Simulation summary

Calculations on Al4N2PSb (Pm) with DFT (PBEsol) yield a distance from antimony to the closest atom in its first coordination shell of 2.580 Å and a maximum first-shell bond length around antimony of 2.641 Å.